3C-SiC [#216], C-site Al (AlC), defect conc. 1E20/cm3, q = +1, 2 unpaired e⁻, excl. free-carrier scattering
functional: r2SCAN + T-matrix and Boltzmann transport
remark: this method missed its lab check on dopants that give free carriers; leaves out scattering by the defect's spin or reorientation; rough, as its electronic state depends on the k-points
mean inverse phonon lifetime at 2 THz from the defect mass difference alone: 0.019 ns⁻¹
mean inverse phonon lifetime at 3 THz from the defect mass difference alone: 0.10 ns⁻¹
mean inverse phonon lifetime at 4 THz from the defect mass difference alone: 0.38 ns⁻¹
mean inverse phonon lifetime at 6 THz from the defect mass difference alone: 2.7 ns⁻¹
mean inverse phonon lifetime at 8 THz from the defect mass difference alone: 15 ns⁻¹
mean inverse phonon lifetime at 12 THz from the defect mass difference alone: 11 ns⁻¹

diamond cubic Si [Fd-3m], F on Si's site, neutral, 1 unpaired electron, F relaxed off the site, like an interstitial beside a vacancy, 1e20 defects/cm³
functional: HSE06 (partly with r2SCAN force constants) + T-matrix and Boltzmann transport
remark: the same calculation in r2SCAN missed its lab check; leaves out scattering by the defect's spin or reorientation; rough, as its spin state depends on the k-points; rough, as an atom is too loosely held to be harmonic
mean inverse phonon lifetime at 1 THz from the defect mass difference alone: 0.0027 ns⁻¹
mean inverse phonon lifetime at 1.5 THz from the defect mass difference alone: 0.014 ns⁻¹
mean inverse phonon lifetime at 2 THz from the defect mass difference alone: 0.048 ns⁻¹
mean inverse phonon lifetime at 3 THz from the defect mass difference alone: 0.34 ns⁻¹
mean inverse phonon lifetime at 4 THz from the defect mass difference alone: 2.2 ns⁻¹
mean inverse phonon lifetime at 6 THz from the defect mass difference alone: 6.7 ns⁻¹